Simulation summary

Within r2SCAN+U, the sodium radium uranium oxide Na₂RaU₂O₇ (I4/mmm) is found to have a mean Bader basin volume (Na) of 8.8 Å³, a mean Bader basin volume (Ra) of 25.8 Å³, a mean Bader basin volume (U) of 15.7 Å³ and a mean Bader basin volume (O) of 16.8 Å³. intermetallic Hf₂V₃Ni (R-3m) was studied in r2SCAN meta-GGA, where its mean Bader basin volume (Hf) equals 15.5 Å³, its mean Bader basin volume (V) equals 14.7 Å³ and its mean Bader basin volume (Ni) equals 17.9 Å³. intermetallic Y₂CuGa₂ (C2/m) was studied in r2SCAN meta-GGA, where its mean Bader basin volume (Y) equals 16.9 Å³, its mean Bader basin volume (Cu) equals 19.5 Å³ and its mean Bader basin volume (Ga) equals 25.5 Å³. the hafnium aluminum carbide Hf₄AlC₂ (Cmcm) was studied in r2SCAN meta-GGA, where its mean Bader basin volume (Hf) equals 14.7 Å³, its mean Bader basin volume (Al) equals 23.4 Å³ and its mean Bader basin volume (C) equals 14.7 Å³.